{"formula": "monoclinic germanium disulphide", "sg": "P21/c", "xc": "DFT-r2SCAN", "remark": "doubtful: it includes the strain energy of another functional's geometry", "heat of formation [eV atom⁻¹]": -0.42, "expt.": "GeS2 (phase not stated): formation enthalpy = -125.4 kJ/mol (298 K)"}
{"formula": "orthorhombic GaHf3C", "sg": "Cmcm", "xc": "DFT-r2SCAN", "remark": "doubtful: it includes the strain energy of another functional's geometry", "heat of formation [eV atom⁻¹]": -0.81}
{"formula": "monoclinic In4Al5GaAs8Bi2", "sg": "C2", "xc": "optB88-vdW", "remark": "doubtful: it includes the strain energy of another functional's geometry", "heat of formation [eV atom⁻¹]": -0.27}
{"formula": "Ra2AuO3", "sg": "Immm", "xc": "DFT-HSE06", "remark": "doubtful: it includes the strain energy of another functional's geometry", "heat of formation [eV atom⁻¹]": -1.66}